With r2SCAN, we obtain for AcS (space group Fm-3m) an energy of formation of -2.3 eV per atom.

Calculations on hexagonal Rh6BeSn5B (space group P-62m) with r2SCAN yield a net moment of 0.0 μB per atom.

Calculations on the tetragonal BaOs2B2(001) surface (space group I4/mmm) with r2SCAN yield a surface energy of 0.8 J/m².

With HSE06, we obtain for K3SbSe4 (space group R3c) a theoretical least direct gap of 2.40 eV.

Calculations on half-Heusler NbRuSb with r2SCAN+rVV10 yield an energy of formation of -0.5 eV per atom.

Calculations on orthorhombic RbLi2Bi (space group Pmmn) with HSE06+D3 yield a theoretical least direct gap of 0.98 eV, a density of 4.58 g/cm³ and an energy above competing phases of 32 meV/atom.

Calculations on the (001) face of silicon with 1 Cl and 2 H as extra atoms (structure ID 63156a) with our DFT code (PBEsol) yield an energy from the start of -1.08 eV.

With r2SCAN, we obtain for LaCu (space group Pm-3m) a net moment of 0.0 μB per atom.

With learned potential, on a structure that it relaxed and DFT didn't, we obtain for the (103) surface of ErNi2As2 (space group I4/mmm) an adsorption energy of H by a learned potential, which relaxed the structure of 0.36 eV, an adsorption energy of CH3 by a learned potential, which relaxed the structure of 0.86 eV and an adsorption energy of H less that of CH3 by a learned potential, which relaxed the structure of -0.50 eV.

Calculations on tetragonal VMo3As (space group P4/nmm) with r2SCAN yield a theoretical band gap of 0.0 eV.

Calculations on rhombohedral Ca2NdNi4 (space group R-3m) (face: (0 0 1)) with a learned potential, on slabs that it relaxed and DFT didn't yield a mean surface energy of the equilibrium shape, from slabs that a learned potential relaxed and DFT didn't of 0.77 J/m², a share of the equilibrium shape on its main form of face, from slabs that a learned potential relaxed and DFT didn't of 52 %, a flatness of the equilibrium shape, from slabs that a learned potential relaxed and DFT didn't of 2.67, an elongation of the equilibrium shape, from slabs that a learned potential relaxed and DFT didn't of 1, a sphericity of the equilibrium shape, from slabs that a learned potential relaxed and DFT didn't of 0.80 and a share of the equilibrium shape on {001}, from slabs that a learned potential relaxed and DFT didn't of 52 %.

Calculations on the tetragonal Y2Cu5As5(112) surface (space group I4/mmm) with RPBE yield an adsorption energy of H by RPBE of 0.17 eV, an adsorption energy of CH3 by RPBE of 0.93 eV and an adsorption energy of H less that of CH3 by RPBE of -0.76 eV.

With HSE06, we obtain for cubic CsPaO3 (space group Pm-3m) a theoretical band gap of 4.8 eV.

Calculations on the tetragonal LaRu2Si2(001) surface (space group I4/mmm) with r2SCAN yield a surface energy of 1.4 J/m².

With r2SCAN+rVV10, we obtain for rhombohedral silver bismuth ditelluride (space group R-3m) a net moment of 0.0 μB per atom.

Calculations on the trigonal Cs2Pd7Sb2(0001) surface (space group P321) with r2SCAN+rVV10 yield a work function of 2.3 eV.

With r2SCAN, we obtain for orthorhombic TaW3B4 (space group Amm2) a density of 15.27 g/cm³, an energy above competing phases of 7 meV/atom, a cohesive energy of 7.58 eV/atom and a states at Fermi level of 0.32 per eV per atom.

With r2SCAN+D4, we obtain for orthorhombic HfNAt (space group Pmmn) a volume of 25 Å³ per atom.

Calculations on breithauptite (NiSb) (space group P63/mmc) with r2SCAN yield a net moment of 0.0 μB per atom.

With our DFT code (r2SCAN), we obtain for GaAs, doped with 10^18.7 cm⁻³ Zn, grown at 800 °C with anion share 0.3 a log10 of the holes per cm³ of 18.70, an acceptor level of 0.0222 eV and a supersaturation of -0.769 eV.

Calculations on monoclinic Mo3As4 (space group C2/m) with r2SCAN yield an energy of formation of -0.2 eV per atom.

Calculations on monoclinic BiScGeTe4 (space group Cm) with r2SCAN+rVV10 yield an energy of formation of -0.6 eV per atom.

Calculations on orthorhombic thallium calcium bromide (space group Cmcm) with HSE06 yield a theoretical band gap of 4.5 eV.

Calculations on monoclinic zirconium tritelluride (space group P2_1/m) with r2SCAN+rVV10 yield an energy of formation of -0.8 eV per atom.

With r2SCAN+rVV10, we obtain for tetragonal SrPd2Ge2 (space group I4/mmm) an energy of formation of -0.7 eV per atom.

Calculations on orthorhombic BaLaAl6 (space group Pmma) with r2SCAN yield a volume of 24 Å³ per atom.

Calculations on cubic AcIn (space group Pm-3m) with r2SCAN+rVV10 yield an energy of formation of -0.6 eV per atom.

Calculations on CuInSe2–CuGaSe2 mixed crystal with 30% CuGaSe2 and Zn impurities at a density of 10^17 cm⁻³ (growth conditions: 600 °C, anion share 1, copper share 1) with VASP (PBEsol) (remark: in holes, at the solubility limit) yield a log10 of the doping limit per cm³ of 20.89.

With r2SCAN, we obtain for hexagonal YInSe2 (space group P6_3/mmc) a volume of 29 Å³ per atom.

Calculations on the monoclinic Ca3NiCu2(010) surface (space group C2/c) with RPBE yield an adsorption energy of H by RPBE of -0.35 eV, an adsorption energy of N by RPBE of -0.14 eV and an adsorption energy of H less that of N by RPBE of -0.22 eV.

Calculations on Cs2CdO2 (space group I4/mmm) with DD-r2SCANH with spin-orbit coupling yield a theoretical band gap of 4.4 eV.

Calculations on the tetragonal La2ON(112) surface (space group I4_1/amd) with r2SCAN yield a surface energy of 1.2 J/m².